{"compound": "Ge(100)-(2×1):F with one F per dimer atom", "system": "etch step (*Ge)2(*GeF)GeF + HF(g) → (*Ge)2GeF2 + *GeHF (HF breaking the Ge-Ge dimer bond), in-plane cell area of 1.28 nm²", "method": "transition-state theory on HSE06-D3(BJ)//r2SCAN+rVV10 with a ωB97M-V cluster correction", "remark": "r2SCAN+rVV10 missed its lab check on barriers", "common logarithm of the rate coefficient in s⁻¹ for crossing the barrier from the adsorbed state at 25 °C": -10.8, "common logarithm of the rate coefficient in s⁻¹ for crossing the barrier from the adsorbed state at 250 °C": -0.7, "common logarithm of the rate coefficient in s⁻¹ for crossing the barrier from the adsorbed state at 600 °C": 4.6}
{"compound": "Si", "system": "Au–Sn complex (Au_{Si}–Sn_{Si}), charge +1, spin 1, about C3v symmetry, nucleus: Sn with 3 Si at 2.54 Å and 1 Au at 2.70 Å, part of the defect, 2.7 Å from the atom with the most spin", "method": "PBEsol on HSE06 geometries", "remark": "the ground state is unsure; rough, as it's sensitive to the k-mesh; the isotropic part lacks core polarization", "a_iso(¹¹⁹Sn) [MHz]": 34.4, "anisotropic ¹¹⁹Sn hyperfine coupling constant b (A∥ = a + 2b) [MHz]": 3.58}
{"compound": "ScF3(100) at its sixfold site", "system": "reaction Sc* + 3 F* + 3 SiI4(g) → Sc vacancy + ScI3(g) + 3 SiFI3(g) at a top Sc atom (originally bonded to 6 F), 1.62 nm² cell", "method": "rev-vdW-DF2//r2SCAN+rVV10", "remark": "r2SCAN+rVV10 missed its lab check on which materials etch; includes a rearrangement of the surface; the vacancy's form may be peculiar to r2SCAN+rVV10", "energy change of the overall reaction per etched atom [eV]": 3.67}
{"compound": "fluorinated wurtzite ZnO(0001), with 5.6 bridging F per nm²", "system": "recoil ejection of Zn from the surface, Zn given momentum along the outward surface normal, 3 Zn-O and 2 Zn-F bonds to the rest of the surface, Δz = 1.10 Å below the highest atom, 1.08 nm² cell, 0 K", "method": "RPBE on r2SCAN geometries", "remark": "not checked against measurements", "unrelaxed removal energy of neutral Zn (all atoms fixed) [eV]": 6.30}
{"compound": "a bilayer of α-In2Se3-type Al2Se3 (fourfold side up) on α-In2Se3-type Al2Se3 (fourfold side down) in AbBcA BcAaB stacking", "system": "sites lettered from the bottom, anions in capitals", "method": "DFT-LDA", "remark": "not checked against measurements", "vertical separation between the closest atomic planes of neighboring layers [Å]": 3.090, "in-plane rigid-layer mode frequency [1/cm]": 15.1, "rigid-layer breathing mode frequency [1/cm]": 25.6}
{"compound": "monoclinic HfO2", "space_group": "P21/c, no. 14", "system": "N–S complex (N_{O}–S_{O}), charge 0, spin 1/2, on the O site with 4 Hf at a mean 2.20 Å and the O site with 3 Hf at a mean 2.08 Å, about C1 symmetry, nucleus: S with 5 Hf at 2.43 to 3.07 Å, 1 N at 2.49 Å and 3 O at 2.62 to 2.72 Å, part of the defect, 2.49 Å from the atom with the most spin", "method": "r2SCAN on HSE06 geometries", "remark": "this charge is never the stable one", "³³S nuclear quadrupole coupling constant [MHz]": -17.9, "net unpaired spin inside the atomic Voronoi polyhedron [electrons]": 0.374}
{"compound": "polar Pca2₁ phase of HfO2 with 12.5 cat.% Ti", "system": "Hf28Ti4O64 SQS supercell, one configuration, matched to the polar phase's (111) plane at 0% biaxial strain, own lowest-energy orientation", "method": "HSE06 on r2SCAN+rVV10 geometries", "remark": "not checked against measurements", "ΔE relative to the polar Pca2_1 film [meV per formula unit]": 0.0}
{"compound": "reaction Al(Me-amd)I* → Al(Me-amd)* + I* on Al-terminated Ni2Al3(10-11)", "system": "Me-amd: N,N'-dimethylacetamidinate", "method": "harmonic transition-state theory on rev-vdW-DF2", "remark": "this method missed its lab check on barriers", "log10 of the forward rate constant in s⁻¹ at 200 °C": 8.2, "log10 of the forward rate constant in s⁻¹ at 300 °C": 9.0, "log10 of the forward rate constant in s⁻¹ at 400 °C": 9.5, "log10 of the reverse rate constant in s⁻¹ at 300 °C, per site at unit coverages": 8.8}
{"compound": "H_Si defect in the topmost plane of the Si-terminated (10-12) surface of TaSi2", "system": "H at the side of the vacancy, vacancy formation included", "method": "rev-vdW-DF2", "remark": "this method missed its lab check on pure metals", "E_sub(H_Si), references ½ H2 gas and solid Si [eV]": 0.71, "segregation energy ΔE_seg referenced to a like site 4.2 Å beneath the surface (negative values favour this site) [eV]": -1.66}
{"compound": "(101) surface of α-cristobalite SiO2 with 4.9 Q³ silanols per nm²", "system": "reaction Sn-O-H* + SiH(NMe2)3 → Sn-O-SiH(NMe2)2* + HNMe2 (next cycle's ligand exchange; following O-H* + SnCl4 → O-SnCl3* + HCl and then O-SnCl3* + H2O → O-SnCl2(OH)* + HCl and then O-SnCl2(OH)* + H2O → O-SnCl(OH)2* + HCl and then O-SnCl(OH)2* + H2O → O-Sn(OH)3* + HCl; the grafted Sn is bonded to one O and one OH of the surface), simulation cell of area 1.63 nm²", "method": "r2SCAN+rVV10", "remark": "not checked against measurements; the starting surface has a lower form", "ΔE_rxn (separated reactants → separated products) [eV]": -1.37, "ΔE_rxn (separated reactants → separated products, best site found) [eV]": -1.45, "reaction energy from isolated reactants to adsorbed products (before desorption) [eV]": -2.11, "energy of desorption of the volatile reaction product [eV]": 0.74}
{"compound": "ferroelectric Pca2_1 HfO2(001) film sandwiched between W(110) electrodes under short-circuit conditions", "system": "8 cation planes thick, bcc W strained to fit the film, abrupt single-domain model, polarization counted from cubic fluorite, with 1/2 O added and 1/2 H added for each outermost cation at its top interface, polarized toward the top interface", "method": "PBEsol on r2SCAN+rVV10 geometries", "remark": "the same calculation in HSE06 missed its lab check", "n-type SBH (polarization away from the interface) [eV]": 1.56, "Φn (P pointing toward the interface) [eV]": 1.80, "φBp at the interface where P points from the electrode into the film [eV]": 2.83, "hole injection barrier at the electrode to which the polarization points [eV]": 2.58}
{"compound": "a shorted capacitor of wurtzite ZnO (0001) between CoAl(110) electrodes", "system": "8 cation planes thick, CsCl-type CoAl strained to fit the film, single domain", "method": "r2SCAN+rVV10", "remark": "not checked against measurements; an interface reacted; carriers spilled into the film in r2SCAN+rVV10, so barriers and fields reflect a pinned band edge, not the interface", "out-of-plane polarization ratio P_mid-film/P_bulk [%]": 104}
{"compound": "monoclinic HfO2(001) slab supported on non-crystalline SiO2", "system": "Hf atom (bonded to 5 O at 1.97 to 2.29 Å; 1.9 Å from the defect's centre; 1.1 Å into the monoclinic HfO2 from the interface) at an O vacancy (charge +1; spin moment 1 μB; 0.7 Å into the monoclinic HfO2 from the interface) in a stack", "method": "PBEsol ΔSCF on HSE06 geometries", "remark": "atoms' shifts narrowly missed their lab check; one small model of the interface; the mean of any spin-split line; the frozen core made Hf's shifts 21% too large in test molecules", "Hf 4f binding energy shift with respect to the same atom without the defect [eV]": 0.33}
{"compound": "diffusion of tungsten atoms along the Σ9 coincidence-site-lattice symmetric tilt boundary (221)[1-10] in fcc iridium", "method": "RPBE", "remark": "the same calculation in r2SCAN missed its lab check", "energy change on segregation from the lowest-energy site in bulk Ir (negative if energetically favourable) [eV]": -0.18}
{"compound": "V_Si-2H complex near the Si2N2O/Si(001) interface", "system": "located in Si, interface 1 at a distance of 3.5 Å", "method": "DFT (r2SCAN)", "remark": "one site in one model; a nearby site is lower; a lower state of another sort isn't counted; a broken-symmetry spin state; an unsure charge correction; not checked against measurements", "E_bind(2 H) referenced to free atoms, positive for binding, q = +2 for both initial and final states [eV]": 7.86}
{"compound": "elementary step MoOCl3* → MoCl3* + O* on Al-covered Mo(110) with 14.3 preadsorbed Al atoms per nm²", "system": "A = 1.12 nm²", "method": "harmonic transition-state theory on RPBE//rev-vdW-DF2", "remark": "it may split as it lands; may be too fast, as any rise to the separated fragments isn't counted; further bonds break past the saddle", "log10 of the forward rate constant in s⁻¹ at 200 °C": 8.9, "log10 of the forward rate constant in s⁻¹ at 300 °C": 9.6, "log10 of the forward rate constant in s⁻¹ at 400 °C": 10.1}
{"compound": "KTaO3 crystallized in a perovskite lattice", "system": "(111) film, -2% epitaxial strain, R-3m structure", "method": "DFT (PBEsol)", "remark": "not checked against measurements", "total-energy difference (strained minus stress-free cell) [meV per formula unit]": 58.4, "mean biaxial stress (negative if compressive) [GPa]": -7.5}
{"compound": "vitreous InGaZnO4", "system": "reaction Ga-O + NH3 → Ga-NH2 + H-O of one molecule with one Ga-O bond, local environment of one typical 1.84 Å bond: 4 O around the attacked Ga, 2 Ga and 1 Zn around the leaving O, whose remaining bonds make 115° and 122° with that bond", "method": "r2SCAN on r2SCAN+rVV10 geometries", "remark": "barely checked against measurements; a learned potential made the glass; other bonds change too; probably about 0.2 eV too low, to judge by coupled cluster on molecules; the search is unsure in glasses with a metal; the attacked bond doesn't fully break; includes a lasting rearrangement of the glass", "reaction barrier measured from the free molecule and the empty glass [eV]": 2.27}
{"compound": "β-Si3N4(0001) with 6.0 OH and 6.0 NH per nm², after adsorbing 1.3 HCl per nm²", "system": "1.50 nm² cell", "method": "HSE06//r2SCAN+rVV10", "remark": "a rebuilt layer, which a real surface needn't reach; the starting surface has a lower form", "valence-band maximum (VBM) of the upper half-slab on the absolute vacuum scale [eV]": -7.45, "E_LUMO − E_vac for the upper half of the slab [eV]": -1.36}
{"compound": "vitreous La2Si2O7", "system": "reaction Si-O + H2S → Si-SH + H-O of one molecule with one Si-O bond, attack on Si bonded to 4 O, cleaving one typical 1.66 Å bond to O that bridges 2 Si at 118°", "method": "transition-state theory on r2SCAN+rVV10", "remark": "not checked against measurements; a learned potential made the glass; other bonds change too; the search is unsure in glasses with a metal; the highest of 2 saddles; rough, as the saddle's unstable mode wasn't resolved; a higher saddle may lie on the way; no tunnelling or back reaction", "reaction rate per bond at 400 °C in equilibrium with a gas reservoir at 1 bar (log10 of the value in s⁻¹)": -15.2, "reaction rate per bond at 900 °C in equilibrium with a gas reservoir at 1 bar (log10 of the value in s⁻¹)": -6.9}
{"compound": "α-Al2O3", "system": "Cl–Ge complex (Cl_{O}–Ge_{Al}), charge -1, spin 1/2, about C1 symmetry, nucleus: O with 3 Al at 1.78 to 1.88 Å, 2.84 Å from the atom with the most spin", "method": "hybrid DFT (HSE06)", "Np↑ − Np↓ in the atom's PAW sphere [electrons]": 0.016}
{"compound": "ZrSi2", "space_group": "Cmcm", "system": "C migration by the interstitial mechanism, at the highest saddle for diffusion along [001], C next to 2 Si and 1 Zr, host Si displaced off the lattice sites", "method": "DFT (r2SCAN)", "shortest C-Si interatomic distance [Å]": 1.76, "shortest C-Zr interatomic distance [Å]": 2.08, "off-center displacement of C from the vacancy at the nearest ideal Si site [Å]": 1.12, "jump length λ of the carbon atom [Å]": 1.13}
{"compound": "HfZrO4", "space_group": "Pc, no. 7", "system": "W–vacancy complex (W_{Hf}–V_{Zr}), polar orthorhombic phase, Hf and Zr in alternate (001) planes, charge -3, spin 1/2, about C1 symmetry, nucleus: Hf with 7 O at 1.98 to 2.36 Å, 3.74 Å from the atom with the most spin", "method": "hybrid DFT (HSE06)", "net unpaired spin inside the atomic Voronoi polyhedron [electrons]": 0.003, "integrated d spin density inside the atomic PAW sphere [electrons]": 0.002}
{"compound": "MoN", "space_group": "Pnma, no. 62", "system": "vacancy-mediated Na diffusion, Mo-site substitution plus Mo vacancy, b < c < a cell convention", "method": "RPBE on r2SCAN geometries", "remark": "not checked against measurements; the perfect host can distort, which makes this less sure; a structure wasn't relaxed in its final electronic state", "binding energy of the solute–vacancy pair (positive values mean binding) [eV]": 0.25}